Computed values

[r²SCAN] Ge₂IrLa₂Rh (Pmc2₁, No. 26): elastic constant (C11) = 173 GPa, elastic constant (C12) = 98.1 GPa, elastic constant (C13) = 77.9 GPa, elastic constant (C22) = 130 GPa, elastic constant (C23) = 84.5 GPa, elastic constant (C33) = 146 GPa
[r²SCAN+U] BaF₈Sr₂V (P2/m, No. 10): elastic constant (C46) = 1.6 GPa